DFT results

## Si_Ni at the (011) twin boundary of MnP-type NiSi, distance to GB plane 2.7 Å, Ni substituted, Γ = 1/0.66 nm⁻² (antisite atoms)
r2SCAN results
remark: not checked against measurements
segregation energy from a substitutional site in bulk NiSi (negative if bound): -0.20 eV